Simulation summary

1. InGaZnO₄ in a low-density amorphous state at 5.24 g/cm³, O atom (bonded to 2 In and 2 Zn; 3.39 Å from the defect) at interstitial H (charge +1; as a hydroxyl; nearest metals Ga at 2.5 Å, Ga at 2.6 Å, Zn at 2.6 Å, In at 2.7 Å and Ga at 2.9 Å): r²SCAN (remark: not checked against measurements; a learned potential made the glass; without the cell's charged background, about 0.2 eV higher per unit of positive charge; with the core hole its sign may differ) initial-state O 1s binding-energy shift (relative to its element's mean in the defect-free film) -0.33 eV, initial-state O 1s binding-energy shift (relative to the same atom without the defect) -0.03 eV